Pd2Au5Ag (space group Pbam), Cu substituting for Ag, 1 in 4 | HSE06 hybrid DFT | substitution energy: 0.00 eV
Mn1 Nb1 Rh6 (space group P4/mmm), hafnium substituting for niobium (Hf(Nb)), 1 in 4 | r2SCAN meta-GGA | density of states within about 0.4 eV of the Fermi level: 0.908 states/eV per atom | spin polarisation near the Fermi level: 13.73 % | net spin moment of the cell: 14.8 μB | largest spin moment on one atom: 3.948 μB
Sc<sub>4</sub>Al<sub>3</sub>N<sub>7</sub> (space group C2/m, monoclinic), Ge<sub>Al</sub> (site 1 of 2), 1 in 9 | DFT-LDA (remark: doubtful: it includes the strain energy of another functional's geometry) | substitution energy: 3.40 eV
In2Ga6P7As (space group R3m), B substituting for Ga (site 6 of 6), 1 in 18 | MACE-MPA-0 (machine-learned potential) | substitution energy: 1.90 eV
PtCd<sub>4</sub> (space group I4/m, tetragonal) | r²SCAN+D3(BJ) | formation energy: -0.20 eV/atom
In<sub>6</sub>Al<sub>2</sub>Sb<sub>5</sub>PAs<sub>2</sub> (space group Imm2, orthorhombic) | vdW-DF3-opt2 (remark: doubtful: it includes the strain energy of another functional's geometry) | formation energy: -0.13 eV/atom
K<sub>2</sub>LaReN<sub>4</sub> (100) surface (space group I-4, tetragonal), 6.1 Å film | DFT (PBEsol) | surface energy: 0.16 J/m2
RuAl<sub>12</sub> (space group Im-3, cubic), neutral V<sub>Al</sub>, 26-atom cell | r2SCAN meta-GGA | mean outward shift of the defect site's first shell of neighbours: -0.038 Å | largest shift of a host atom: 0.193 Å